Relaxed structures from a DFT study of interstitial O near the interface of amorphous SiO2 on amorphous InGaZnO4 (model 2)

They can include metastable forms and reference structures, such as a clean host or a free molecule. Learned potentials proposed many of the starting structures, and made any amorphous part.

A periodic cell (Ga40In40O301Si70Zn40, charge +1, net moment 1 μB), relaxed in HSE06:
491
Lattice="11 11 0 -11 11 0 0 0 26.7144" pbc="T T T"
In 0.037 9.004 0.019
In -2.681 16.685 0.002
In -2.632 5.701 0.055
O -7.452 9.079 0.117
O 3.536 9.056 0.131
O -4.061 12.376 0.113
O 6.938 12.413 0.117
In -0.002 20.051 0.076
Zn -1.997 12.101 0.173
Zn 8.989 12.145 0.176
O -3.785 3.909 0.527
O -3.779 14.881 0.49
Zn -0.319 3.499 0.603
Zn -0.317 14.485 0.591
O -4.258 6.878 0.728
O 6.724 6.872 0.729
O -4.194 9.429 0.909
O 6.828 9.445 0.903
O -1.234 10.501 0.922
Zn -5.159 11.078 0.904
Zn 5.869 11.098 0.917
O 9.737 10.565 0.972
Ga -8.437 10.534 1.092
Ga 2.545 10.527 1.107
Zn 2.697 7.571 1.233
Zn 2.694 18.584 1.216
O -1.177 7.771 1.265
O -1.202 18.884 1.37
O -1.53 2.393 1.726
Zn 2.296 2.619 1.659
O 3.996 6.258 1.707
O -1.529 13.353 1.718
Zn 2.331 13.587 1.702
O 4.001 17.284 1.71
O 1.46 9.18 1.817
O -6.758 11.007 1.846
O 4.228 11.034 1.791
O 1.474 20.194 1.8
O 0.938 4.107 2.022
O 0.948 15.062 1.999
O -1.972 16.343 2.022
O -1.95 5.314 2.06
O -9.372 11.884 2.099
In -2.436 9.151 2.166
O 1.636 11.867 2.159
Zn -0.225 6.465 2.283
In 8.516 9.254 2.269
Zn -0.266 17.515 2.292
Zn -0.473 0.776 2.397
Zn -0.401 11.735 2.362
In -3.091 14.467 2.533
In -3.116 3.436 2.583
In -5.236 6.682 2.589
In 5.748 6.675 2.589
O 1.534 6.831 2.932
O -7.5 14.351 2.899
O 1.511 17.836 2.91
O 3.475 14.356 2.984
In 2.892 5.273 3.212
In 2.881 16.293 3.199
O -4.376 13.036 3.343
O -3.492 7.668 3.432
O 7.465 7.662 3.448
O -1.998 10.772 3.421
O 6.586 13.045 3.393
Ga -6.431 10.272 3.546
Ga 4.551 10.288 3.472
O 8.916 10.844 3.535
Ga 1.64 8.585 3.64
O -4.229 16.082 3.647
Ga 1.626 19.589 3.617
O -4.234 5.108 3.652
O -7.479 8.779 3.719
O 3.533 8.78 3.731
In 0.08 3.654 3.845
Ga -2.479 5.991 3.797
O 6.344 10.213 3.778
In 0.113 14.59 3.819
Ga -2.506 17.014 3.768
O -4.633 10.241 3.871
Zn -6.2 13.432 3.937
Zn 4.784 13.418 4.021
Zn -9.106 11.798 4.116
O 0.176 1.668 4.198
Ga -3.471 11.657 4.153
O 0.094 12.611 4.226
Zn 1.888 11.841 4.284
O -1.836 15.036 4.323
O -1.861 4.05 4.377
O 4.459 6.289 4.416
O -0.866 6.643 4.385
Ga 7.339 11.693 4.431
O 4.441 17.302 4.424
O -0.921 17.693 4.371
O 3.848 11.635 4.512
O -7.166 11.668 4.515
O 0.905 10.002 4.637
O 0.919 21.024 4.597
O 1.568 4.637 5.096
Zn -4.065 8.722 5.148
Zn 6.866 8.699 5.111
Zn -0.943 10.984 5.119
Zn 10.082 11.171 5.113
O 1.535 15.67 5.06
Ga -5.266 16.15 5.325
Ga 5.728 16.188 5.323
Ga 3.721 7.726 5.463
Ga -7.309 7.755 5.462
O 1.8 7.783 5.537
O -6.457 14.682 5.487
O 1.752 18.79 5.513
O -2.518 12.298 5.628
O 8.608 12.373 5.645
O 4.556 14.697 5.577
O 5.026 9.016 5.989
O -6.062 9.102 5.968
O -2.451 9.456 5.977
Ga 2.801 3.63 6.143
In 0.279 6.337 6.119
O 6.631 6.709 6.148
O -4.374 6.794 6.13
O 8.263 9.572 6.125
Ga 2.761 14.653 6.114
In 0.238 17.355 6.076
O 6.164 11.989 6.241
O 2.319 12.849 6.218
In -1.982 14.265 6.293
In -2.018 3.283 6.39
O -3.978 4.275 6.414
O -8.649 12.813 6.366
O -3.967 15.213 6.433
Ga 1.002 20.479 6.444
Ga 1.095 9.494 6.477
In 4.327 11.059 6.521
In -7.097 11.164 6.569
O -5.157 12.23 6.595
O -0.057 11.011 6.935
O 10.951 11.008 6.89
O 3.957 6.69 7.041
O -1.467 16.32 7.04
O 3.939 17.736 7.05
O -1.476 5.358 7.101
O -4.576 11.181 7.133
O -0.151 3.079 7.345
Ga -3.296 5.84 7.326
O -8.439 9.793 7.346
O 2.681 9.921 7.274
Zn 7.855 11.396 7.286
Zn 6.147 13.712 7.263
O -0.135 14.043 7.284
Ga -3.267 16.797 7.339
Ga 0.801 1.526 7.427
Ga 0.888 12.526 7.381
O -0.188 19.339 7.436
Zn 5.55 7.746 7.51
Zn -5.478 7.839 7.468
O -0.056 8.302 7.458
Ga -1.875 8.771 7.535
Zn -2.567 11.503 7.465
Ga -2.005 19.834 7.597
Zn -4.66 13.928 7.68
O 2.936 4.123 7.892
O 2.783 15.155 7.868
O 8.039 13.298 8.13
O 1.037 17.139 8.146
O 1.077 6.052 8.184
O -2.811 13.359 8.164
Ga 2.994 5.957 8.396
O -2.812 7.43 8.352
Ga 2.939 16.981 8.364
O -2.818 18.372 8.365
Zn -0.066 15.549 8.521
Zn -0.132 4.555 8.633
O -6.832 11.611 8.646
O 4.438 11.6 8.587
O -2.424 10.068 8.771
O 8.349 10.121 8.799
Zn -7.771 13.52 8.918
Zn 3.36 13.57 8.861
O 1.706 12.504 9.028
O 5.384 14.09 8.991
O 1.516 1.518 9.109
O -3.863 5.307 9.064
O -5.57 8.731 9.102
O 5.402 8.738 9.078
O -3.812 16.193 9.096
Ga 0.683 7.779 9.25
In -7.466 9.633 9.221
In 3.524 9.712 9.182
Ga 0.631 18.858 9.221
O -5.568 13.978 9.311
O 2.589 7.699 9.555
O 2.535 18.736 9.58
Ga -2.449 2.707 9.826
O 4.196 5.746 9.849
Ga -2.344 6.215 9.833
O 4.099 16.739 9.838
Ga -2.292 17.197 9.838
Ga -2.245 13.75 9.874
Ga 5.619 15.673 9.914
O 0.616 9.547 10.04
Zn 9.801 10.572 10.039
O -0.911 12.488 10.024
O 0.51 20.623 10.034
O -1.576 4.408 10.141
Zn -1.034 10.545 10.069
O -1.406 15.456 10.089
Ga -5.326 15.649 10.062
O -0.713 7.094 10.218
In -3.87 9.047 10.204
O -0.715 18.163 10.236
O -1.114 1.514 10.257
In 6.99 8.952 10.347
In 5.265 12.333 10.408
Ga 0.782 12.979 10.518
Ga 0.615 2.016 10.596
In -6.044 12.202 10.572
O 3.704 13.631 10.85
O 0.951 3.822 10.93
O -7.521 13.596 10.898
O 1.081 14.767 10.933
O 3.485 10.576 11.062
O -4.741 10.751 11.126
O 7.296 13.165 11.102
Ga 3.703 7.074 11.158
O -3.172 7.2 11.175
O -7.457 10.508 11.155
Ga 3.638 18.044 11.18
O -3.148 18.114 11.2
O 6.082 10.643 11.328
O -3.304 13.321 11.278
O 8.687 9.742 11.53
O -2.206 9.767 11.513
Ga 2.64 3.934 11.731
Ga 2.773 14.883 11.714
O 5.908 15.768 11.738
In -9.46 10.121 11.761
In 1.588 10.094 11.789
O 5.306 7.873 11.883
Zn -0.38 15.662 11.928
O -5.098 15.763 11.873
Zn -0.503 4.692 11.956
O -5.818 7.834 11.979
O 0.904 12.077 12.104
O 0.909 1.102 12.153
O 2.97 5.692 12.263
In -1.377 7.967 12.273
O 2.723 8.267 12.301
O 2.963 16.653 12.296
In -1.375 18.966 12.259
O 2.589 19.229 12.286
In 7.623 11.422 12.443
In -3.293 11.495 12.353
Zn 6.872 14.401 12.69
O -0.25 6.339 12.835
In -4.354 6.445 12.765
In 4.406 9.648 12.751
Zn -4.009 14.416 12.753
O -0.279 17.308 12.836
In -4.309 17.441 12.835
In -6.748 9.497 12.955
Zn 1.441 7.072 13.206
Zn 1.412 17.988 13.215
O 0.314 9.046 13.327
O 0.234 20.091 13.295
O -4.861 12.817 13.403
O 2.546 3.464 13.502
O 6.194 12.824 13.513
O 2.661 14.369 13.475
O -0.706 3.45 13.637
O -2.946 4.728 13.553
O -0.63 14.459 13.624
O -2.893 15.775 13.63
O -2.873 7.576 13.837
O -8.596 10.429 13.831
O 2.419 10.502 13.823
In 0.917 2.131 13.934
O -2.088 11.643 13.906
O 8.953 11.671 13.885
In 0.977 13.09 13.894
O -2.863 18.641 13.851
O -5.467 10.476 14.167
O 5.581 10.465 14.195
In 3.468 5.112 14.292
In 3.468 16.052 14.31
O -5.72 6.178 14.438
O 5.266 6.256 14.447
Si 1.123 9.861 14.513
Si 1.074 20.827 14.498
Si -1.867 4.087 14.606
Si -1.78 15.09 14.613
Si -5.412 11.996 14.7
Si 5.614 11.971 14.773
O -10.85 11.058 15.033
O 0.135 11.061 15.011
O 2.172 6.538 15.086
O 2.144 17.456 15.098
Si -1.502 10.928 15.183
Si 9.51 10.968 15.189
O -6.853 12.57 15.195
O 4.173 12.532 15.258
Si -2.869 8.078 15.374
O -1.993 9.417 15.385
O 8.982 9.478 15.432
O -2.64 13.99 15.439
Si -2.841 19.107 15.399
O -2.738 3.027 15.472
O -7.014 8.206 15.549
Si -5.723 7.223 15.708
O 4.025 8.261 15.664
O 1.652 13.441 15.742
O 1.38 19.854 15.741
O 1.631 2.441 15.768
O -1.16 5.001 15.765
Si 5.291 7.258 15.755
O -4.444 8.166 15.785
O 1.434 8.935 15.789
O -1.08 15.977 15.794
O 6.6 8.155 15.856
O -4.419 12.166 15.981
Si 2.491 18.736 16.045
Si 2.518 7.787 16.078
O 6.602 12.103 16.062
Si -7.835 13.416 16.136
O 3.859 3.998 16.165
Si 3.173 13.4 16.157
O 3.876 14.979 16.185
O -2.247 7.161 16.525
O -1.862 11.717 16.533
O 9.192 11.801 16.523
Si -3.029 12.825 16.479
Si 7.964 12.84 16.52
O -2.15 18.173 16.494
O -5.946 6.239 16.969
O 5.074 6.23 16.983
Si -1.61 5.809 17.1
Si -1.584 16.801 17.096
Si 4.642 4.747 17.437
Si 4.651 15.75 17.446
O 2.535 7.502 17.648
O 2.563 18.515 17.622
O -7.805 12.941 17.667
O 3.186 12.948 17.691
O -5.081 14.898 17.831
O 5.94 14.924 17.848
O -2.735 16.018 17.911
O -2.702 5.004 17.971
O -3.071 13.383 17.99
O 7.927 13.378 18.037
O -0.437 6.206 18.138
O -0.442 17.173 18.174
O 0.77 0.78 18.41
O 0.773 11.787 18.417
Si -3.602 3.804 18.544
Si -3.609 14.804 18.5
O 3.64 4.823 18.67
O 3.652 15.826 18.68
Si -8.957 12.764 18.782
Si 2.04 12.77 18.806
Si 2.576 7.914 19.209
O -1.108 9.779 19.244
Si 2.584 18.918 19.189
O 1.424 3.177 19.256
O 1.425 14.185 19.279
O -1.116 20.778 19.255
O -8.005 9.455 19.43
O 2.995 9.45 19.454
Si -0.124 11.053 19.562
Si 10.872 11.052 19.561
Si -0.142 6.552 19.701
Si -0.134 17.55 19.723
O 1.134 7.528 19.794
O 1.142 18.529 19.769
O 3.65 7.042 20.02
O -8.088 12.071 19.963
O 2.912 12.073 19.982
O 3.655 18.051 20.009
O -3.666 3.835 20.146
O -3.656 14.842 20.105
Si 3.794 5.453 20.161
Si 3.803 16.463 20.169
O -1.063 1.133 20.346
O -1.057 12.137 20.342
O -1.308 7.43 20.421
O -1.291 18.435 20.445
O 0.123 5.14 20.468
Si -8.428 10.595 20.509
Si 2.572 10.595 20.527
O 0.139 16.15 20.509
Si 1.26 3.992 20.644
Si -1.695 8.995 20.582
O -10.024 10.507 20.624
O 0.976 10.51 20.632
Si -1.692 19.996 20.599
Si 1.273 14.999 20.669
O -5.749 16.241 20.741
O 5.26 16.264 20.756
O -3.285 9.061 20.937
O 2.644 4.747 21.036
O 7.718 9.053 20.961
O 2.659 15.755 21.049
Si -4.504 15.442 21.346
Si 6.48 15.44 21.379
O 0.98 2.877 21.777
O -1.169 9.982 21.816
O 9.836 9.985 21.829
Si -1.591 11.593 21.778
Si 9.406 11.593 21.786
O 0.997 13.879 21.798
O -3.211 11.544 21.879
O 7.788 11.534 21.902
O -7.787 10.442 21.953
O 3.215 10.452 21.972
O -3.643 5.449 22.244
Si -3.731 10.017 22.2
Si 7.268 10.007 22.224
O -5.113 14.246 22.236
O 5.842 14.246 22.249
O -3.623 16.472 22.187
O -5.32 9.876 22.294
O 5.679 9.877 22.319
O -0.959 1.525 22.933
O -0.949 12.514 22.932
Si -6.578 10.595 22.984
Si 4.42 10.598 23.009
Si 0.461 2.274 23.17
Si 0.466 13.267 23.182
O -2.205 7.402 23.348
O -6.137 12.1 23.336
O -1.367 5.004 23.401
O 4.866 12.099 23.377
O -1.38 15.977 23.389
O -2.169 18.389 23.36
Si -2.737 5.875 23.504
Si -2.738 16.87 23.471
Si -5.693 13.618 23.58
Si 5.286 13.626 23.607
O -3.132 9.739 23.691
O 7.866 9.713 23.713
O -9.62 12.224 24.013
O 1.389 12.221 24.025
O 0.472 3.485 24.223
O -7.041 14.358 24.152
O 3.933 14.357 24.174
O 0.464 14.476 24.238
O 0.958 6.004 24.284
O -7.068 9.906 24.348
O 0.929 17.004 24.292
Si -2.121 8.659 24.362
O 3.921 9.907 24.368
Si -2.112 19.642 24.382
Si -0.212 4.902 24.495
Si -0.232 15.891 24.493
O -4.546 13.775 24.724
O 6.435 13.821 24.744
O 3.243 7.351 24.787
O -0.673 9.132 24.814
O -3.493 16.609 24.844
O 3.206 18.36 24.791
O -3.452 5.628 24.899
O -0.684 20.148 24.856
Si -6.989 8.657 25.35
Si 2.088 6.376 25.376
Si 4.023 8.656 25.366
Si 2.053 17.384 25.388
O -5.416 8.287 25.451
O 5.602 8.317 25.464
Si 1.203 1.276 25.636
Si 1.21 12.27 25.647
Si 3.469 3.52 25.678
Si 3.451 14.531 25.701
O -2.83 8.19 25.774
O -2.818 19.13 25.785
O 2.795 4.968 25.893
O 2.765 15.975 25.905
O -0.769 4.913 26.038
O -0.803 15.902 26.032
O -0.216 1.827 26.178
O 2.364 2.391 26.224
O -0.216 12.81 26.179
O 2.362 13.385 26.249
O -9.444 10.828 26.251
O 1.555 10.82 26.262
Si -4.655 13.837 26.338
Si 6.337 13.879 26.362
Si -4.248 8.215 26.527
Si 6.766 8.22 26.545
O 1.347 7.148 26.585
O -6.249 14.136 26.633
O 1.318 18.157 26.598
O 4.738 14.171 26.658

A periodic cell (Ga40In40O301Si70Zn40), relaxed in HSE06:
491
Lattice="11 11 0 -11 11 0 0 0 26.7144" pbc="T T T"
In -2.652 5.679 0.036
In 0 9.033 0.08
O -7.488 9.05 0.122
O 3.532 9.062 0.125
O 6.937 12.4 0.119
In -2.675 16.649 0.062
In -0.034 20.031 0.067
Zn -1.998 12.135 0.227
Zn 9.002 12.145 0.179
O -4.059 12.383 0.184
O -3.793 3.895 0.524
Zn -0.286 3.502 0.615
Zn -0.294 14.497 0.629
O -3.793 14.873 0.565
O -4.288 6.85 0.701
O 6.725 6.857 0.731
O -4.163 9.424 0.889
O 6.798 9.424 0.911
Zn 5.866 11.089 0.92
O -1.243 10.545 0.994
O 9.716 10.55 0.964
Ga -8.488 10.532 1.07
Ga 2.543 10.53 1.109
Zn -5.101 11.076 1.058
Zn 2.689 7.57 1.229
Zn 2.661 18.577 1.227
O -1.216 7.85 1.35
O -1.238 18.861 1.355
O -1.513 2.389 1.725
Zn 2.342 2.569 1.737
O 3.989 6.256 1.708
Zn 2.342 13.568 1.734
O 3.948 17.239 1.685
O 1.472 9.175 1.815
O 4.23 11.026 1.8
O -6.827 11.057 1.768
O -1.497 13.386 1.765
O 1.423 20.188 1.784
O 0.983 4.077 2.029
O -1.954 5.318 2.043
O 0.984 15.069 2.04
O -9.411 11.865 2.125
O -1.945 16.312 2.064
O 1.634 11.858 2.159
Zn -0.261 6.535 2.332
In -2.485 9.233 2.266
In 8.496 9.243 2.268
Zn -0.297 17.524 2.316
Zn -0.47 0.759 2.414
In -5.268 6.59 2.534
Zn -0.452 11.741 2.45
In -3.102 3.418 2.578
In 5.749 6.657 2.591
In -3.104 14.384 2.631
O 1.526 6.837 2.94
O 1.479 17.838 2.927
O -7.489 14.338 2.996
O 3.511 14.352 2.982
In 2.876 5.267 3.202
In 2.834 16.267 3.188
O -3.545 7.613 3.412
O 7.468 7.642 3.45
Ga -6.536 10.28 3.445
O 6.601 13.028 3.388
Ga 4.569 10.279 3.481
O -2.092 10.814 3.541
O 8.932 10.834 3.527
O -4.375 12.982 3.456
O -4.247 5.065 3.636
Ga 1.66 8.594 3.64
O -4.731 10.204 3.623
O -4.236 16.068 3.643
Ga 1.579 19.6 3.61
O -7.533 8.758 3.677
O 3.557 8.766 3.726
In 0.087 3.654 3.841
Ga -2.495 5.97 3.789
O 6.366 10.206 3.772
In 0.085 14.618 3.844
Ga -2.505 16.977 3.8
Zn -6.175 13.399 4.034
Zn 4.806 13.417 4.028
O 0.154 1.676 4.232
Zn -9.122 11.825 4.211
O 0.16 12.641 4.238
Zn 1.923 11.831 4.265
O -1.86 4.043 4.364
O 4.455 6.271 4.423
O -0.883 6.628 4.382
Ga 7.363 11.681 4.421
O -1.845 15.043 4.39
O 4.434 17.28 4.399
O -0.934 17.696 4.413
O -7.197 11.643 4.486
Ga -3.654 11.566 4.494
O 3.87 11.638 4.513
O 0.969 10.02 4.628
O 0.889 21.02 4.608
Zn -4.397 8.587 4.923
O 1.561 4.656 5.098
Zn 6.892 8.688 5.115
Zn 10.083 11.132 5.138
O 1.546 15.665 5.087
Zn -0.885 11.104 5.169
Ga -5.25 16.163 5.327
Ga 5.731 16.169 5.321
Ga -7.355 7.711 5.431
Ga 3.737 7.728 5.463
O 1.809 7.787 5.544
O 1.739 18.797 5.535
O 8.617 12.361 5.646
O -6.422 14.676 5.602
O 4.575 14.685 5.598
O -2.377 12.313 5.706
O -6.093 9.035 5.92
O -1.992 9.292 5.897
O 5.047 9.023 5.974
O -3.335 9.839 5.973
Ga 2.785 3.633 6.144
In 0.283 6.355 6.115
O 6.648 6.737 6.138
O -4.39 6.759 6.122
O 8.305 9.585 6.108
Ga 2.78 14.656 6.143
In 0.228 17.356 6.115
O -4.915 12.029 6.264
O 6.171 11.994 6.258
O -8.621 12.823 6.324
O 2.368 12.851 6.285
In -1.986 3.266 6.386
O -3.942 4.266 6.4
In -1.992 14.232 6.399
O -3.946 15.243 6.407
Ga 1.152 9.513 6.477
In -6.779 11.143 6.521
In 4.33 11.085 6.53
Ga 1.072 20.506 6.461
O 0.067 10.997 6.946
O 10.985 11.005 6.915
O 3.968 6.703 7.049
O 3.926 17.708 7.021
O -1.44 5.343 7.08
O -1.452 16.315 7.1
Ga -3.255 5.847 7.296
O -8.343 9.919 7.288
O 2.752 9.891 7.283
Zn 7.858 11.407 7.287
Zn 6.16 13.729 7.266
Zn -4.909 13.754 7.259
Ga -3.26 16.804 7.326
Ga 0.877 1.514 7.416
O -0.134 3.041 7.372
Zn -5.488 7.804 7.449
Zn -3.223 11.487 7.366
Ga 0.908 12.532 7.421
O -0.14 14.033 7.396
Zn 5.566 7.761 7.501
O 0.006 8.336 7.515
O -0.14 19.353 7.451
Ga -1.958 19.856 7.582
Ga -1.789 8.841 7.673
O 2.84 4.126 7.899
O 2.812 15.15 7.902
O 8.05 13.302 8.13
O 1.08 6.084 8.195
O -2.984 13.332 8.162
O 1.043 17.12 8.175
O -2.748 7.433 8.326
O -2.785 18.408 8.346
Ga 2.976 5.952 8.371
Ga 2.948 16.984 8.368
Zn -0.066 4.541 8.608
O -6.618 11.645 8.613
O 4.428 11.646 8.61
Zn -0.076 15.549 8.608
O -2.582 10.147 8.717
O 8.369 10.138 8.79
Zn -7.695 13.517 8.896
Zn 3.338 13.545 8.888
O -3.826 5.32 9.04
O -5.579 8.785 9.025
O -5.602 14.096 9.026
O 5.414 14.109 9.004
O 5.437 8.758 9.066
O -9.383 12.483 9.101
O 1.658 12.499 9.104
O -3.824 16.283 9.073
In -7.467 9.729 9.178
In 3.576 9.732 9.196
Ga 0.64 18.839 9.23
Ga 0.698 7.823 9.274
O 2.582 7.772 9.581
O 2.551 18.763 9.554
Ga -2.402 2.717 9.811
O 4.153 5.773 9.832
Ga -2.301 6.209 9.807
Ga -2.403 13.733 9.834
O 4.159 16.793 9.808
Ga -2.31 17.212 9.828
Ga -5.353 15.68 9.93
Ga 5.653 15.698 9.903
Zn -1.181 10.609 10.038
Zn 9.82 10.591 10.033
O -1.522 4.41 10.125
O 0.467 9.577 10.097
O -1.515 15.417 10.146
O 0.483 20.589 10.053
O -1.058 1.525 10.201
O -0.686 7.093 10.231
O -1.047 12.538 10.188
O -0.697 18.103 10.243
In -4.008 8.968 10.308
In 7.038 8.996 10.303
In -5.717 12.386 10.409
In 5.306 12.389 10.408
Ga 0.685 13.012 10.545
Ga 0.671 2.004 10.556
O 1.034 3.799 10.915
O -7.312 13.646 10.87
O 3.724 13.667 10.863
O 1.046 14.805 10.914
O -7.542 10.562 11.068
O 3.472 10.573 11.078
O -3.645 13.178 11.119
O 7.353 13.179 11.104
Ga 3.673 18.088 11.142
Ga 3.673 7.088 11.159
O -3.138 7.157 11.168
O -3.146 18.163 11.187
O -4.919 10.668 11.277
O 6.094 10.667 11.293
O -2.317 9.756 11.497
O 8.713 9.758 11.535
Ga 2.737 3.908 11.699
Ga 2.748 14.906 11.696
O 5.942 15.781 11.729
In -9.454 10.111 11.752
In 1.558 10.124 11.764
O -5.074 15.771 11.756
Zn -0.431 4.695 11.919
O -5.717 7.893 11.858
O 5.269 7.878 11.895
Zn -0.424 15.688 11.928
O 0.905 1.1 12.127
O 0.91 12.113 12.122
In -1.359 7.979 12.231
O 2.981 5.681 12.262
O 2.681 8.267 12.308
O 3 16.678 12.254
In -1.364 18.965 12.254
O 2.687 19.258 12.292
In -3.401 11.416 12.44
In 7.619 11.422 12.441
Zn -4.084 14.411 12.691
Zn 6.911 14.414 12.677
O -0.253 6.335 12.834
In -4.324 6.446 12.766
In 4.37 9.648 12.764
In -6.64 9.65 12.757
O -0.245 17.326 12.845
In -4.334 17.445 12.778
Zn 1.434 7.061 13.202
Zn 1.443 18.052 13.193
O 0.281 9.075 13.313
O 0.29 20.068 13.304
O 2.61 3.425 13.471
O -4.816 12.845 13.495
O 6.192 12.846 13.493
O 2.619 14.424 13.468
O -0.672 3.463 13.615
O -2.934 4.737 13.572
O -0.665 14.459 13.626
O -2.926 15.735 13.573
O -2.856 7.608 13.819
O -8.571 10.478 13.804
O 2.42 10.495 13.812
O -2.856 18.591 13.84
In 0.95 2.125 13.897
O -2.063 11.652 13.873
O 8.947 11.675 13.882
In 0.961 13.123 13.9
O -5.42 10.487 14.162
O 5.58 10.488 14.173
In 3.459 5.098 14.284
In 3.467 16.097 14.28
O -5.726 6.239 14.408
O 5.273 6.225 14.427
Si 1.117 9.862 14.495
Si 1.123 20.855 14.489
Si -1.831 4.086 14.593
Si -1.829 15.083 14.598
Si -5.396 11.992 14.752
Si 5.612 11.994 14.752
O -10.846 11.063 15.008
O 0.148 11.071 15.014
O 2.163 6.513 15.089
O 2.169 17.51 15.085
Si -1.488 10.951 15.169
Si 9.517 10.954 15.169
O -6.844 12.544 15.23
O 4.166 12.551 15.235
Si -2.845 8.092 15.362
O -1.996 9.448 15.389
O 8.991 9.457 15.38
O -2.69 14.001 15.448
Si -2.842 19.09 15.376
O -2.686 3.007 15.453
O -6.981 8.242 15.62
O 4.022 8.237 15.631
O 1.637 2.456 15.742
Si -5.706 7.249 15.709
Si 5.293 7.238 15.725
O 1.648 13.461 15.743
O -1.131 4.991 15.764
O -4.411 8.169 15.794
O 6.593 8.151 15.817
O 1.431 8.92 15.762
O -1.14 15.988 15.775
O 1.426 19.912 15.757
O -4.414 12.133 16.045
O 6.597 12.132 16.043
Si 2.515 7.775 16.061
Si -7.837 13.414 16.136
Si 3.173 13.42 16.141
Si 2.516 18.773 16.056
O 3.869 3.989 16.165
O 3.878 14.995 16.163
O -2.2 7.169 16.496
O -1.835 11.754 16.516
O 9.177 11.758 16.518
Si -3.029 12.833 16.501
Si 7.98 12.833 16.501
O -2.171 18.186 16.512
O -5.906 6.23 16.95
O 5.083 6.221 16.966
Si -1.598 5.808 17.085
Si -1.602 16.807 17.096
Si 4.652 4.741 17.432
Si 4.662 15.752 17.427
O 2.542 7.507 17.635
O 2.547 18.509 17.631
O -7.82 12.945 17.668
O 3.187 12.956 17.674
O -5.072 14.892 17.836
O 5.939 14.906 17.833
O -2.713 5.016 17.944
O -2.739 16.027 17.938
O -3.052 13.391 18.014
O 7.948 13.385 18.014
O -0.436 6.197 18.139
O -0.442 17.168 18.162
O 0.766 0.774 18.409
O 0.771 11.785 18.41
Si -3.597 3.805 18.521
Si -3.607 14.807 18.523
O 3.655 4.816 18.669
O 3.661 15.835 18.66
Si -8.967 12.764 18.782
Si 2.043 12.765 18.791
Si 2.585 7.904 19.2
O -1.112 9.778 19.245
Si 2.579 18.916 19.194
O -1.108 20.767 19.25
O 1.411 3.177 19.252
O 1.427 14.176 19.275
O -8.007 9.452 19.442
O 2.999 9.439 19.451
Si 10.874 11.044 19.562
Si -0.126 11.052 19.558
Si -0.141 6.546 19.7
Si -0.136 17.541 19.715
O 1.145 7.51 19.787
O 1.137 18.523 19.776
O 3.664 7.033 20.007
O -8.091 12.074 19.96
O 2.918 12.062 19.961
O 3.653 18.047 20.01
O -3.662 3.832 20.125
O -3.669 14.84 20.128
Si 3.794 5.443 20.163
Si 3.808 16.459 20.155
O -1.064 1.125 20.34
O -1.06 12.132 20.343
O -1.3 7.431 20.42
O -1.297 18.424 20.436
O 0.109 5.134 20.471
Si -8.425 10.599 20.516
Si 2.574 10.589 20.518
O 0.141 16.141 20.499
Si 1.248 3.988 20.642
Si -1.693 8.994 20.587
O -10.021 10.509 20.629
O 0.978 10.506 20.621
Si -1.692 19.987 20.592
Si 1.276 14.99 20.665
O 5.265 16.257 20.739
O -5.766 16.213 20.778
O 7.717 9.049 20.945
O -3.282 9.053 20.949
O 2.629 4.75 21.026
O 2.665 15.745 21.033
Si -4.514 15.423 21.382
Si 6.489 15.439 21.364
O 0.975 2.868 21.77
O -1.161 9.978 21.818
O 9.834 9.977 21.821
Si -1.59 11.587 21.783
Si 9.405 11.586 21.781
O 1.003 13.873 21.798
O -3.208 11.53 21.894
O 7.787 11.531 21.886
O 3.209 10.45 21.965
O -7.773 10.464 21.954
O -3.627 5.456 22.213
Si -3.729 10.003 22.217
Si 7.264 10.004 22.207
O 5.853 14.253 22.249
O -3.644 16.456 22.228
O -5.318 9.868 22.312
O 5.674 9.875 22.294
O -5.102 14.221 22.279
O -0.96 1.519 22.928
O -0.949 12.516 22.928
Si -6.577 10.588 23.006
Si 4.42 10.594 22.998
Si 0.46 2.269 23.168
Si 0.467 13.265 23.186
O -1.365 4.98 23.388
O -2.175 7.385 23.352
O -6.123 12.083 23.384
O 4.867 12.098 23.351
O -1.389 15.971 23.409
O -2.196 18.381 23.364
Si -2.728 5.861 23.488
Si -2.749 16.859 23.507
Si -5.684 13.604 23.631
Si 5.288 13.623 23.601
O -3.125 9.711 23.701
O 7.859 9.713 23.694
O -9.619 12.223 24.009
O 1.378 12.216 24.034
O 0.482 3.484 24.214
O -7.035 14.349 24.183
O 3.933 14.347 24.172
O 0.465 14.476 24.235
O 0.942 6.006 24.29
O -7.095 9.88 24.346
O 0.922 16.998 24.292
Si -2.112 8.635 24.379
O 3.933 9.899 24.358
Si -2.129 19.64 24.378
Si -0.217 4.892 24.494
Si -0.236 15.885 24.509
O 6.435 13.799 24.741
O 3.217 7.352 24.791
O -4.547 13.766 24.784
O 3.21 18.337 24.797
O -0.694 20.138 24.84
O -3.459 5.596 24.87
O -0.683 9.133 24.857
O -3.479 16.602 24.892
Si 2.065 6.377 25.391
Si -6.998 8.641 25.363
Si 4.014 8.649 25.364
Si 2.047 17.372 25.391
O -5.419 8.297 25.458
O 5.587 8.286 25.464
Si 1.196 1.281 25.634
Si 3.46 3.517 25.706
Si 1.196 12.271 25.66
Si 3.445 14.517 25.7
O -2.829 8.126 25.77
O -2.834 19.156 25.782
O 2.777 4.965 25.899
O 2.754 15.958 25.899
O -0.781 4.898 26.033
O -0.796 15.891 26.05
O -0.225 1.839 26.163
O 2.358 2.38 26.237
O -9.477 10.823 26.234
O -0.224 12.827 26.192
O 1.538 10.818 26.269
O 2.36 13.374 26.25
Si -4.665 13.833 26.403
Si 6.333 13.861 26.359
Si -4.245 8.208 26.529
Si 6.753 8.203 26.545
O 1.324 7.145 26.599
O 1.3 18.14 26.594
O -6.263 14.148 26.674
O 4.736 14.158 26.653
